Simulation summary

With HSE06, we obtain for a pair made of Al substituting for In and Zn substituting for In in cubic In2O3 (charge 0, spin 1/2, on the In site with 6 O at a mean 2.18 Å and the In site with 6 O at a mean 2.19 Å, about C1 symmetry, nucleus: Zn with 4 O at 2.01 to 2.14 Å, part of the defect, 2.65 Å from the atom with the most spin) (remark: a lower, rearranged state exists) a CQ(⁶⁷Zn) of -19.4 MHz, an EFG asymmetry parameter η of 0.84, a local spin population from Voronoi analysis of -0.001 electrons, a PAW-sphere s spin population of the atom of -0.004 electrons, a Np↑ − Np↓ in the atom's PAW sphere of -0.004 electrons and an atomic d spin population ρd (PAW sphere) of 0.009 electrons.
With HSE06, we obtain for a pair made of Cu substituting for Zn and Na substituting for Zn in wurtzite ZnO (P63mc) (charge 0, spin 1, about Cs symmetry, nucleus: Zn with 4 O at 1.95 to 2.03 Å, 3.22 Å from the atom with the most spin, mean of 2 alike) a CQ(⁶⁷Zn) of 13.2 MHz, an EFG asymmetry parameter η of 0.05, a local spin population from Voronoi analysis of 0.004 electrons, a PAW-sphere s spin population of the atom of -0.001 electrons and an atomic d spin population ρd (PAW sphere) of 0.005 electrons.
With HSE06, we obtain for a pair made of Zn substituting for Ga and the O vacancy in monoclinic Ga2O3 (charge 0, spin 1/2, on the O site with 3 Ga at a mean 1.91 Å and the Ga site with 6 O at a mean 2.00 Å, about C1 symmetry, nucleus: Zn with 5 O at 1.96 to 2.16 Å, part of the defect, 3.38 Å from the atom with the most spin) (remark: this charge is never the stable one) a CQ(⁶⁷Zn) of 28.3 MHz, an EFG asymmetry parameter η of 0.38, a local spin population from Voronoi analysis of 0.064 electrons, a PAW-sphere s spin population of the atom of 0.003 electrons, a Np↑ − Np↓ in the atom's PAW sphere of 0.005 electrons and an atomic d spin population ρd (PAW sphere) of 0.008 electrons.
With r²SCAN on HSE06 geometries, we obtain for Zn substituting for Al in wurtzite AlN (charge 0, spin 1/2, about C3v symmetry, nucleus: Zn with 4 N at 1.97 to 2.23 Å, part of the defect, 2.23 Å from the atom with the most spin) a CQ(⁶⁷Zn) of 53.6 MHz and a local spin population from Voronoi analysis of 0.054 electrons.